* MnSbTe (space group P3m1), 121Sb nuclear gamma resonance (NGR) spectrum: r2SCAN+rVV10 Sb isomer shift relative to InSb -1.96 mm/s, quadrupole coupling eQV_zz at the Sb site -5.41 mm/s, principal component of the electric field gradient at the antimony site 12.3 ×10²¹ V/m², quadrupole asymmetry parameter for antimony 0.00